DFT results

Crystal & Symmetry & Case & Method & Calculated bandgap energy [eV] \\
\hline
rhombohedral In3Ga4P6As & No. 160 & under biaxial strain of +1.5% in the (0001) plane & DSH & 1.50 \\
monoclinic YAlPAs & No. 9 & - & DFT (r2SCAN) & 0.16 \\